crystal; case; theory; remark; ¹⁷O isotropic hyperfine coupling constant [MHz]; smallest-magnitude ¹⁷O A-tensor principal component [MHz]; ¹⁷O hyperfine coupling Ayy (intermediate-magnitude principal value) [MHz]; ¹⁷O HFC tensor principal value of greatest magnitude [MHz]
amorphous InGaZnO4 (cooled at 270 K/ps); "O atom (neighbours Ga at 1.87 Å (which has 3 O), In at 2.09 Å (5 O), In at 2.13 Å (6 O); 2.33 Å from the defect) at an O vacancy (charge +1; the missing O was bonded to 2 In and 1 Ga; nearest metals Ga at 1.3 Å, In at 2.3 Å, In at 3.0 Å, Zn at 3.1 Å and Zn at 3.6 Å)"; HSE06 on r2SCAN geometries; "not checked against measurements; a learned potential made the glass; it may ionize in a larger cell; this form is never the stable one in HSE06"; -63.9; -56.1; -56.7; -79.0
amorphous In-Zn oxide (In:Zn = 2:1); "O atom (neighbours Zn at 1.97 Å (which has 4 O), Zn at 2.03 Å (5 O), In at 2.16 Å (6 O), In at 2.17 Å (6 O); 2.36 Å from the defect) at interstitial H (charge 0; as H on metal; nearest metals Zn at 1.8 Å, Zn at 1.9 Å, Zn at 2.4 Å, In at 2.6 Å and In at 2.9 Å)"; HSE06 on r2SCAN geometries; "a learned potential made the glass; the structure isn't a minimum in HSE06; this form is never the stable one in HSE06"; -21.7; -8.0; -8.2; -48.9
amorphous In-Ga-Zn oxide (In:Ga:Zn = 1:3:2); "O atom (neighbours Ga at 1.83 Å (which has 3 O), Zn at 1.88 Å (5 O), In at 2.25 Å (6 O); 2.89 Å from the defect) at an O vacancy (charge +1; the missing O was bonded to 2 Ga and 1 Zn; nearest metals Ga at 1.7 Å, Ga at 1.7 Å, Zn at 2.6 Å, Ga at 3.3 Å and Zn at 3.5 Å)"; r2SCAN meta-GGA; "not checked against measurements; a learned potential made the glass; this form is never the stable one in HSE06"; -32.2; -22.5; -22.8; -51.2
a-InGaZnO (In:Ga:Zn = 2:1:2); "O atom (neighbours Ga at 1.83 Å (which has 3 O), In at 2.22 Å (5 O), In at 2.37 Å (6 O), In at 2.46 Å (6 O); 3.32 Å from the defect) at an O vacancy (charge +1; the missing O was bonded to 1 In and 2 Ga; nearest metals Ga at 1.7 Å, Ga at 1.9 Å, In at 2.6 Å, Ga at 3.1 Å and Zn at 3.4 Å)"; LAK on r2SCAN geometries; "not checked against measurements; a learned potential made the glass; this form is never the stable one in HSE06"; -43.0; -30.3; -30.9; -67.7
a-InGaO (In:Ga = 3:1); "O atom (neighbours In at 2.07 Å (which has 5 O), In at 2.09 Å (6 O), In at 2.14 Å (5 O); 3.36 Å from the defect) at an O vacancy (charge +1; the missing O was bonded to 1 In and 2 Ga; nearest metals Ga at 1.7 Å, In at 2.1 Å, Ga at 2.1 Å, Ga at 3.2 Å and In at 3.2 Å)"; LAK on r2SCAN geometries; "not checked against measurements; a learned potential made the glass; this form is never the stable one in HSE06"; -49.2; -39.2; -39.3; -69.0
non-crystalline Ga₂O₃; "O atom (neighbours Ga at 1.91 Å (which has 5 O), Ga at 2.02 Å (6 O), Ga at 2.33 Å (5 O); H at 0.996 Å; 1.0 Å from the defect) at interstitial H (charge 0; as a hydroxyl; nearest metals Ga at 2.1 Å, Ga at 2.5 Å, Ga at 2.6 Å, Ga at 3.0 Å and Ga at 3.0 Å)"; LAK on r2SCAN geometries; "not checked against measurements; a learned potential made the glass; it may ionize in a larger cell; this form is never the stable one in HSE06"; -125; -112; -113; -150
a-InGaZnO (In:Ga:Zn = 2:1:1); "O atom (neighbours Ga at 1.84 Å (which has 3 O), Ga at 1.89 Å (4 O), In at 2.18 Å (6 O); 3.28 Å from the defect) at an O vacancy (charge +1; the missing O was bonded to 1 Ga and 2 Zn; nearest metals Ga at 1.8 Å, Zn at 2.0 Å, Zn at 2.8 Å, Zn at 3.0 Å and Zn at 3.3 Å)"; r2SCAN meta-GGA; "not checked against measurements; a learned potential made the glass; this form is never the stable one in HSE06"; -43.0; -31.5; -32.1; -65.6
a-GaZnO (Ga:Zn = 5:1); "O atom (neighbours Ga at 1.80 Å (which has 4 O), Ga at 1.83 Å (3 O); 2.72 Å from the defect) at an O vacancy holding one H (charge 0; as H on metal; the missing O was bonded to 3 Ga; nearest metals Ga at 1.7 Å, Ga at 1.9 Å, Ga at 2.1 Å, Ga at 3.4 Å and Ga at 3.5 Å)"; r2SCAN meta-GGA; "not checked against measurements; a learned potential made the glass; it may ionize in a larger cell; this form is never the stable one in HSE06"; -130; -115; -115; -160
a-InZnO (In:Zn = 1:1); "O atom (neighbours Zn at 1.93 Å (which has 3 O), Zn at 1.97 Å (4 O), Zn at 1.97 Å (4 O), In at 2.30 Å (6 O); 3.16 Å from the defect) at an O vacancy (charge +1; the missing O was bonded to 2 In and 3 Zn; nearest metals Zn at 1.9 Å, In at 2.2 Å, Zn at 2.4 Å, Zn at 2.6 Å and In at 2.6 Å)"; LAK on r2SCAN geometries; "not checked against measurements; a learned potential made the glass; it may ionize in a larger cell; this form is never the stable one in HSE06"; -36.5; -27.7; -27.7; -54.2
a-GaZnO (Ga:Zn = 2:1); "O atom (neighbours Ga at 1.84 Å (which has 4 O), Zn at 1.91 Å (4 O), Zn at 1.99 Å (5 O); 2.96 Å from the defect) at an O vacancy holding one H (charge 0; as H on metal; the missing O was bonded to 3 Ga; nearest metals Ga at 1.5 Å, Ga at 2.0 Å, Ga at 2.7 Å, Zn at 2.8 Å and Zn at 3.4 Å)"; LAK on r2SCAN geometries; "not checked against measurements; a learned potential made the glass; this form is never the stable one in HSE06"; -64.9; -50.0; -50.4; -94.5
a-InGaZnO (In:Ga:Zn = 1:2:1); "O atom (neighbours Ga at 1.89 Å (which has 3 O), Ga at 1.90 Å (5 O), Ga at 2.09 Å (5 O), Zn at 2.23 Å (5 O); 3.09 Å from the defect) at an O vacancy (charge +1; the missing O was bonded to 2 Ga and 1 Zn; nearest metals Ga at 1.7 Å, Zn at 2.0 Å, Ga at 2.6 Å, Zn at 3.4 Å and Ga at 3.5 Å)"; HSE06 on r2SCAN geometries; "not checked against measurements; a learned potential made the glass; this form is never the stable one in HSE06"; -65.9; -56.3; -56.6; -84.8
a-InGaO (In:Ga = 2:1); "O atom (neighbours Ga at 1.87 Å (which has 3 O), Ga at 2.08 Å (6 O), In at 2.19 Å (5 O), In at 2.39 Å (6 O); 2.68 Å from the defect) at an O vacancy (charge +1; the missing O was bonded to 2 In and 1 Ga; nearest metals Ga at 1.8 Å, In at 2.2 Å, In at 2.6 Å, In at 3.2 Å and In at 3.4 Å)"; HSE06 on r2SCAN geometries; "not checked against measurements; a learned potential made the glass; it may ionize in a larger cell; this form is never the stable one in HSE06"; -68.3; -59.2; -59.6; -86.1